Crystal  Symmetry  Case  Functional  Remark  Result
TiPtZn  Cmcm, no. 63  -  HSE03  -  electronic DOS in a window of about ±0.2 eV centered on the Fermi energy 0.300 states/eV per atom
Zr3S4Te2  P-3m1, no. 164  +1% biaxial strain in the (0001) plane, other dimensions held  rVV10  -  electronic DOS in a window of about ±0.2 eV centered on the Fermi energy 0.272 states/eV per atom; E(ε) − E(0) 1.921 meV/atom; average in-plane normal stress (+ tensile, − compressive) 1.241 GPa
MgRh2B2  I4/mmm, no. 139  on the lattice of MgCo2B2  LDA  -  electronic DOS in a window of about ±0.2 eV centered on the Fermi energy 0.197 states/eV per atom
MoSi2-type Au2Al  I4/mmm  -0.5% biaxial strain in the (001) plane  LDA  -  electronic DOS in a window of about ±0.2 eV centered on the Fermi energy 0.226 states/eV per atom; mean Fermi speed 11.87 10⁵ m/s; E(ε) − E(0) 0.415 meV/atom; average in-plane normal stress (+ tensile, − compressive) -0.793 GPa
SnAs  P63/mmc, no. 194  on the lattice of AlAs  PBEsol  -  electronic DOS in a window of about ±0.2 eV centered on the Fermi energy 0.280 states/eV per atom; mean Fermi speed 9.867 10⁵ m/s
Ba2AuTlO4  P4/mmm, no. 123  -  PBEsol  -  electronic DOS in a window of about ±0.2 eV centered on the Fermi energy 0.041 states/eV per atom
Ti5Sn  Cmmm, no. 65  -  r2SCAN  -  electronic DOS in a window of about ±0.2 eV centered on the Fermi energy 1.055 states/eV per atom; Drude plasma energy ħω_p averaged over directions 2.313 eV; orientationally averaged ρλ figure of merit 21.00 10⁻¹⁶ Ω m²
InYScAl  F-43m, no. 216  -  HSE06  -  electronic DOS in a window of about ±0.2 eV centered on the Fermi energy 0.361 states/eV per atom; mean Fermi speed 4.577 10⁵ m/s
MgLa2Al  Fm-3m, no. 225  -  WC  -  electronic DOS in a window of about ±0.2 eV centered on the Fermi energy 0.812 states/eV per atom; mean Fermi speed 2.941 10⁵ m/s
La2PtAl3  R-3m  at 1 GPa  r²SCAN-L  doubtful: the cell isn't fully relaxed  electronic DOS in a window of about ±0.2 eV centered on the Fermi energy 0.525 states/eV per atom
Au2SbTe  P-6m2, no. 187  on the lattice of Cu2SbTe  r²SCAN+SOC  -  electronic DOS in a window of about ±0.2 eV centered on the Fermi energy 0.339 states/eV per atom
ordered Ge0.4Sn0.6  Imma, no. 74  -  mTASK  -  electronic DOS in a window of about ±0.2 eV centered on the Fermi energy 0.033 states/eV per atom
Ni3Cu  I4/mmm  -  TM  -  electronic DOS in a window of about ±0.2 eV centered on the Fermi energy 0.998 states/eV per atom; mean Fermi speed 2.539 10⁵ m/s; spin polarisation near the Fermi level -64.90 %; largest atomic spin magnetic moment 0.623 μ_B
Sc2PN  R-3m  -  optB88-vdW  -  electronic DOS in a window of about ±0.2 eV centered on the Fermi energy 0.176 states/eV per atom; mean Fermi speed 5.877 10⁵ m/s
Mo6RuCo  Pm-3, no. 200  -  optPBE-vdW  -  electronic DOS in a window of about ±0.2 eV centered on the Fermi energy 1.334 states/eV per atom; spin polarisation near the Fermi level -1.74 %; largest atomic spin magnetic moment 0.928 μ_B
Zr3PdCu2Al3  P-62m, no. 189  -  r2SCAN  -  electronic DOS in a window of about ±0.2 eV centered on the Fermi energy 0.454 states/eV per atom
beta-TiCu3  -  -1% uniaxial strain along [010]  PBEsol  -  electronic DOS in a window of about ±0.2 eV centered on the Fermi energy 0.655 states/eV per atom; E(ε) − E(0) 0.536 meV/atom; axial stress under uniaxial loading (tensile positive) -1.446 GPa
Ti2NbAl5  I4/mmm  -  SCAN  -  electronic DOS in a window of about ±0.2 eV centered on the Fermi energy 0.556 states/eV per atom
CaAuLiGe2  I-4m2, no. 119  -  r2SCAN  -  electronic DOS in a window of about ±0.2 eV centered on the Fermi energy 0.297 states/eV per atom
TaNiAl2  P4/mmm, no. 123  -  HISS  -  electronic DOS in a window of about ±0.2 eV centered on the Fermi energy 0.291 states/eV per atom; mean Fermi speed 6.114 10⁵ m/s; G_VRH 98.64 GPa; modulus of elasticity (Hill average) 249.6 GPa; elastic stiffness constant C11 336.1 GPa; elastic stiffness constant C12 83.03 GPa
PdSnBi2  Cmmm, no. 65  -  r²SCAN+SOC  -  electronic DOS in a window of about ±0.2 eV centered on the Fermi energy 0.542 states/eV per atom
Y4PdZn2Al  R-3m, no. 166  -  BEEF-vdW  -  electronic DOS in a window of about ±0.2 eV centered on the Fermi energy 0.671 states/eV per atom
ZrTiSe2Te2  P3m1, no. 156  +0.5% uniaxial strain along [11-20]  r²SCAN+D3(BJ)  -  electronic DOS in a window of about ±0.2 eV centered on the Fermi energy 0.276 states/eV per atom; E(ε) − E(0) 0.147 meV/atom; axial stress under uniaxial loading (tensile positive) 0.420 GPa
BaSrMg  F-43m, no. 216  on the lattice of BaSrIn  HSE06  -  electronic DOS in a window of about ±0.2 eV centered on the Fermi energy 1.371 states/eV per atom; mean Fermi speed 2.990 10⁵ m/s
α-WP2  -  -1.5% uniaxial strain along [100]  vdW-DF-cx  -  electronic DOS in a window of about ±0.2 eV centered on the Fermi energy 0.282 states/eV per atom
TiMoRu  P4/nmm, no. 129  -  rev-vdW-DF2  -  electronic DOS in a window of about ±0.2 eV centered on the Fermi energy 0.757 states/eV per atom
Ir2RhZn  I-4m2, no. 119  -  LDA  -  electronic DOS in a window of about ±0.2 eV centered on the Fermi energy 0.613 states/eV per atom; mean Fermi speed 4.210 10⁵ m/s
HfZn3  Pm-3m, no. 221  -  LDA  -  electronic DOS in a window of about ±0.2 eV centered on the Fermi energy 0.581 states/eV per atom; mean Fermi speed 4.924 10⁵ m/s; G_VRH 53.61 GPa; modulus of elasticity (Hill average) 140.9 GPa; elastic stiffness constant C11 161.4 GPa; elastic stiffness constant C12 109.2 GPa
NbW3  Immm  at 2 GPa  optB86b-vdW  -  electronic DOS in a window of about ±0.2 eV centered on the Fermi energy 0.394 states/eV per atom; mean Fermi speed 7.819 10⁵ m/s
Nb2W2C3  R3m  -  r2SCAN  -  electronic DOS in a window of about ±0.2 eV centered on the Fermi energy 0.415 states/eV per atom
SrPtCuZn  R3m, no. 160  -  PBEsol  -  electronic DOS in a window of about ±0.2 eV centered on the Fermi energy 0.387 states/eV per atom; mean Fermi speed 6.125 10⁵ m/s; G_VRH 28.13 GPa; modulus of elasticity (Hill average) 73.69 GPa; elastic stiffness constant C11 145.1 GPa; elastic stiffness constant C12 67.09 GPa
Sc4GaC2Sb  P-6m2, no. 187  -  HSE06  -  electronic DOS in a window of about ±0.2 eV centered on the Fermi energy 0.188 states/eV per atom